Q: What does ωB97M(2)//PBE0-D3(BJ) give for the gas-phase reaction Se(NiPr2)2 → SeH(NiPr2) + iPrN=CMe2 (remark: not checked against measurements)?
A: The reaction enthalpy at 298 K is 23.9 kJ/mol.